First-principles data

β-Ga₂O₃ (C2/m), (N_O + Ca_Ga) complex, charge +3, spin 1/2, on the O site with 3 Ga at a mean 1.91 Å and the Ga site with 6 O at a mean 2.00 Å, about C1 symmetry, nucleus: Ca with 5 O at 2.13 to 2.33 Å, part of the defect, 3.39 Å from the atom with the most spin
functional: PBEsol on HSE06 geometries
remark: the isotropic part lacks core polarization
⁴³Ca Fermi contact coupling: -0.42 MHz
anisotropic ⁴³Ca hyperfine constant b (A∥ = a + 2b): -0.24 MHz

sapphire (Al₂O₃), (Mg_Al + Ca_Al) complex, charge -1, spin 1/2, about C1 symmetry, nucleus: Ca with 6 O at 2.08 to 2.33 Å, part of the defect, 2.12 Å from the atom with the most spin
functional: PBEsol on HSE06 geometries
remark: the isotropic part lacks core polarization
⁴³Ca Fermi contact coupling: -7.78 MHz
anisotropic ⁴³Ca hyperfine constant b (A∥ = a + 2b): -4.79 MHz